At the rSCAN level, a nanosheet of GeBi2Te4 [R3m] (1 layer thick) (remark: doubtful) shows an E_vac − E_CBM of 4.8 eV.

At the DFT-PBEsol level, the (100) surface of AlPO4 [I-4] (10.1 Å film) shows an E_surf of 1.1 J m-2.